Calculations on a vacancy–Hf defect pair (VAl–HfAl) in theta-aluminum oxide (charge +1, spin 3/2, on the Al site with 4 O at a mean 1.77 Å and the Al site with 4 O at a mean 1.77 Å, about Cs symmetry, nucleus: O with 3 Al at 1.77 to 1.97 Å, 3.81 Å from the atom with the most spin) with HSE (remark: the ground state is unsure) yield a net p spin on the atom (in its PAW sphere) of 0.184 electrons.